Task: estimate the r2SCAN+rVV10 result for glassy In–Sn–Ge–O (13.9 at.% In, 13.9 at.% Sn, 7.8 at.% Ge and 64.3 at.% O) (remark: a learned potential made the glass).
Answer: density 6.240 g/cm^3, tensile modulus 115 GPa, mean cationic coordination number ⟨CN⟩ 5.56, average nearest-neighbor bond length 2.060 Å and energy of formation ΔE_f -1.77 eV/atom

Q: What does r2SCAN+rVV10 give for glassy GeTeSe (atomic ratio Ge:Te:Se = 23:44:33) (remark: a learned potential made the glass)?
A: The density is 4.935 g/cm^3, the tensile modulus is 18.0 GPa, the mean coordination is 2.52, the average nearest-neighbor bond length is 2.551 Å and the energy of formation ΔE_f is -0.0458 eV/atom.

Q: What does r2SCAN+rVV10 give for glassy In–Ge–Sn–Al–O (17.5 at.% In, 7.4 at.% Ge, 6.3 at.% Sn, 6 at.% Al and 62.8 at.% O) (remark: a learned potential made the glass)?
A: The density is 5.857 g/cm^3, the tensile modulus is 104 GPa, the mean cationic coordination number ⟨CN⟩ is 5.30, the average nearest-neighbor bond length is 2.031 Å and the energy of formation ΔE_f is -1.99 eV/atom.

Q: What does r2SCAN meta-GGA give for amorphous Ni69La16Ir15 (remark: a learned potential made the glass)?
A: The density is 10.29 g/cm^3, the average nearest-neighbor bond length is 2.706 Å and the energy of formation ΔE_f is -0.102 eV/atom.

Q: What does r2SCAN+rVV10 give for glassy Al–Si–La–O (25 at.% Al, 7.3 at.% Si, 6.2 at.% La and 61.5 at.% O) (remark: a learned potential made the glass)?
A: The density is 3.720 g/cm^3, the tensile modulus is 115 GPa, the mean cationic coordination number ⟨CN⟩ is 4.85, the average nearest-neighbor bond length is 1.947 Å and the energy of formation ΔE_f is -3.28 eV/atom.

Task: estimate the r2SCAN+rVV10 result for glassy La–Ti–Hf–O (15.8 at.% La, 12.6 at.% Ti, 7.6 at.% Hf and 64 at.% O) (remark: a learned potential made the glass).
Answer: density 6.136 g/cm^3, tensile modulus 92.5 GPa, mean cationic coordination number ⟨CN⟩ 6.36, average nearest-neighbor bond length 2.250 Å and energy of formation ΔE_f -3.64 eV/atom

Task: estimate the r2SCAN+rVV10 result for amorphous Si60Y40 oxynitride with 34% N (remark: a learned potential made the glass).
Answer: density 3.804 g/cm^3, tensile modulus 116 GPa, mean cationic coordination number ⟨CN⟩ 4.97, average nearest-neighbor bond length 2.026 Å and energy of formation ΔE_f -2.65 eV/atom

Task: estimate the r2SCAN+rVV10 result for amorphous As34S43Se23 (remark: a learned potential made the glass).
Answer: density 3.511 g/cm^3, tensile modulus 15.6 GPa, mean coordination 2.34, average nearest-neighbor bond length 2.313 Å and energy of formation ΔE_f -0.0373 eV/atom

Task: estimate the r2SCAN+rVV10 result for amorphous As37Ge31S32 (remark: a learned potential made the glass).
Answer: density 4.012 g/cm^3, tensile modulus 33.2 GPa, mean coordination 2.97, average nearest-neighbor bond length 2.389 Å and energy of formation ΔE_f -0.0643 eV/atom

Q: What does r2SCAN+rVV10 give for glassy In–Si–W–O (19.7 at.% In, 8.6 at.% Si, 6.2 at.% W and 65.5 at.% O) (remark: a learned potential made the glass)?
A: The density is 5.775 g/cm^3, the tensile modulus is 84.9 GPa, the mean cationic coordination number ⟨CN⟩ is 5.13, the average nearest-neighbor bond length is 1.999 Å and the energy of formation ΔE_f is -2.19 eV/atom.

Task: estimate the r2SCAN+rVV10 result for glassy Zn–In–O (26.8 at.% Zn, 18.6 at.% In and 54.6 at.% O) (remark: a learned potential made the glass).
Answer: density 6.164 g/cm^3, tensile modulus 99.6 GPa, mean cationic coordination number ⟨CN⟩ 4.70, average nearest-neighbor bond length 2.064 Å and energy of formation ΔE_f -1.63 eV/atom

Q: What does r2SCAN+rVV10 give for amorphous Y90Hf10 oxide (remark: a learned potential made the glass)?
A: The density is 5.531 g/cm^3, the tensile modulus is 118 GPa, the mean cationic coordination number ⟨CN⟩ is 6.07, the average nearest-neighbor bond length is 2.261 Å and the energy of formation ΔE_f is -3.82 eV/atom.

Task: estimate the r2SCAN+rVV10 result for glassy Al–Ba–O (31.6 at.% Al, 10.5 at.% Ba and 57.9 at.% O) (remark: a learned potential made the glass).
Answer: density 3.798 g/cm^3, tensile modulus 83.1 GPa, mean cationic coordination number ⟨CN⟩ 5.07, average nearest-neighbor bond length 2.184 Å and energy of formation ΔE_f -3.25 eV/atom

Q: What does r2SCAN+rVV10 give for glassy Hf–Al–La–O (21.7 at.% Hf, 11.1 at.% Al, 2.9 at.% La and 64.3 at.% O) (remark: a learned potential made the glass)?
A: The density is 7.508 g/cm^3, the tensile modulus is 146 GPa, the mean cationic coordination number ⟨CN⟩ is 5.83, the average nearest-neighbor bond length is 2.072 Å and the energy of formation ΔE_f is -3.59 eV/atom.

Task: estimate the r2SCAN+rVV10 result for glassy Si–P–Zr–O (21.6 at.% Si, 6.5 at.% P, 4.2 at.% Zr and 67.7 at.% O) (remark: a learned potential made the glass).
Answer: density 2.654 g/cm^3, tensile modulus 68.5 GPa, mean cationic coordination number ⟨CN⟩ 4.22, average nearest-neighbor bond length 1.682 Å and energy of formation ΔE_f -2.90 eV/atom

Task: estimate the r2SCAN+rVV10 result for glassy Al–Hf–Sc–O–N (21.1 at.% Al, 16.4 at.% Hf, 4.6 at.% Sc, 30.7 at.% O and 27.2 at.% N) (remark: a learned potential made the glass).
Answer: density 6.334 g/cm^3, tensile modulus 157 GPa, mean cationic coordination number ⟨CN⟩ 4.92, average nearest-neighbor bond length 2.007 Å and energy of formation ΔE_f -2.51 eV/atom

Task: estimate the r2SCAN+rVV10 result for glassy GeAsSe (atomic ratio Ge:As:Se = 31:36:33) (remark: a learned potential made the glass).
Answer: density 4.755 g/cm^3, tensile modulus 32.6 GPa, mean coordination 2.98, average nearest-neighbor bond length 2.452 Å and energy of formation ΔE_f -0.0432 eV/atom

Task: estimate the r2SCAN+rVV10 result for amorphous In44Ga34Sn22 oxide (remark: a learned potential made the glass).
Answer: density 6.352 g/cm^3, tensile modulus 117 GPa, mean cationic coordination number ⟨CN⟩ 5.39, average nearest-neighbor bond length 2.060 Å and energy of formation ΔE_f -1.85 eV/atom

Task: estimate the r2SCAN+rVV10 result for glassy GeAsSeS (atomic ratio Ge:As:Se:S = 27:26:35:12) (remark: a learned potential made the glass).
Answer: density 4.256 g/cm^3, tensile modulus 23.6 GPa, mean coordination 2.79, average nearest-neighbor bond length 2.399 Å and energy of formation ΔE_f -0.112 eV/atom

Q: What does r2SCAN+rVV10 give for glassy Al–Ta–O (27.7 at.% Al, 8.8 at.% Ta and 63.5 at.% O) (remark: a learned potential made the glass)?
A: The density is 4.848 g/cm^3, the tensile modulus is 142 GPa, the mean cationic coordination number ⟨CN⟩ is 4.88, the average nearest-neighbor bond length is 1.858 Å and the energy of formation ΔE_f is -3.16 eV/atom.

Q: What does r2SCAN+rVV10 give for glassy Al–Si–O–N (34 at.% Al, 7.5 at.% Si, 43.9 at.% O and 14.6 at.% N) (remark: a learned potential made the glass)?
A: The density is 3.081 g/cm^3, the tensile modulus is 176 GPa, the mean cationic coordination number ⟨CN⟩ is 4.33, the average nearest-neighbor bond length is 1.808 Å and the energy of formation ΔE_f is -2.65 eV/atom.

Q: What does r2SCAN+rVV10 give for glassy Al–Ti–O (29.9 at.% Al, 8.4 at.% Ti and 61.7 at.% O) (remark: a learned potential made the glass)?
A: The density is 3.347 g/cm^3, the tensile modulus is 146 GPa, the mean cationic coordination number ⟨CN⟩ is 4.85, the average nearest-neighbor bond length is 1.844 Å and the energy of formation ΔE_f is -3.23 eV/atom.

Q: What does r2SCAN+rVV10 give for glassy GeTeSe (atomic ratio Ge:Te:Se = 33:34:33) (remark: a learned potential made the glass)?
A: The density is 4.851 g/cm^3, the tensile modulus is 20.2 GPa, the mean coordination is 2.69, the average nearest-neighbor bond length is 2.525 Å and the energy of formation ΔE_f is -0.0678 eV/atom.

Q: What does r2SCAN+rVV10 give for amorphous Sn58Ga25In17 oxide (remark: a learned potential made the glass)?
A: The density is 6.350 g/cm^3, the tensile modulus is 120 GPa, the mean cationic coordination number ⟨CN⟩ is 5.52, the average nearest-neighbor bond length is 2.045 Å and the energy of formation ΔE_f is -1.81 eV/atom.

Q: What does r2SCAN+rVV10 give for amorphous Ge36Ti22Nb6Te36 oxide (remark: a learned potential made the glass)?
A: The density is 4.699 g/cm^3, the tensile modulus is 62.8 GPa, the mean cationic coordination number ⟨CN⟩ is 4.51, the average nearest-neighbor bond length is 1.877 Å and the energy of formation ΔE_f is -1.91 eV/atom.

Q: What does r2SCAN+rVV10 give for glassy Al–Hf–Ti–O (25.6 at.% Al, 7.1 at.% Hf, 4.9 at.% Ti and 62.4 at.% O) (remark: a learned potential made the glass)?
A: The density is 4.775 g/cm^3, the tensile modulus is 152 GPa, the mean cationic coordination number ⟨CN⟩ is 5.07, the average nearest-neighbor bond length is 1.897 Å and the energy of formation ΔE_f is -3.34 eV/atom.

Task: estimate the r2SCAN+rVV10 result for glassy Zr–Al–Mg–O (27.4 at.% Zr, 4.9 at.% Al, 2.8 at.% Mg and 64.9 at.% O) (remark: a learned potential made the glass).
Answer: density 5.030 g/cm^3, tensile modulus 133 GPa, mean cationic coordination number ⟨CN⟩ 6.05, average nearest-neighbor bond length 2.086 Å and energy of formation ΔE_f -3.56 eV/atom

Q: What does r2SCAN+rVV10 give for amorphous Al38Ge35Hf27 oxide (remark: a learned potential made the glass)?
A: The density is 5.378 g/cm^3, the tensile modulus is 110 GPa, the mean cationic coordination number ⟨CN⟩ is 5.05, the average nearest-neighbor bond length is 1.907 Å and the energy of formation ΔE_f is -2.78 eV/atom.

Q: What does r2SCAN meta-GGA give for melt-quenched amorphous FeBC (atomic ratio Fe:B:C = 76:14:10) (remark: a learned potential made the glass)?
A: The density is 7.312 g/cm^3, the mean coordination is 11.9, the average nearest-neighbor bond length is 2.449 Å and the energy of formation ΔE_f is 0.102 eV/atom.

Task: estimate the r2SCAN+rVV10 result for glassy SbSe (atomic ratio Sb:Se = 42:58) (remark: a learned potential made the glass).
Answer: density 5.234 g/cm^3, tensile modulus 19.7 GPa, mean coordination 2.58, average nearest-neighbor bond length 2.655 Å and energy of formation ΔE_f -0.179 eV/atom

Task: estimate the r2SCAN+rVV10 result for glassy B–Mg–Si–P–O (25.4 at.% B, 9.3 at.% Mg, 3.6 at.% Si, 2 at.% P and 59.7 at.% O) (remark: a learned potential made the glass).
Answer: density 2.255 g/cm^3, tensile modulus 48.5 GPa, mean cationic coordination number ⟨CN⟩ 3.68, average nearest-neighbor bond length 1.622 Å and energy of formation ΔE_f -2.65 eV/atom

Task: estimate the r2SCAN+rVV10 result for amorphous Si35Ge5Se60 (remark: a learned potential made the glass).
Answer: density 3.319 g/cm^3, tensile modulus 16.9 GPa, mean coordination 2.77, average nearest-neighbor bond length 2.318 Å and energy of formation ΔE_f -0.326 eV/atom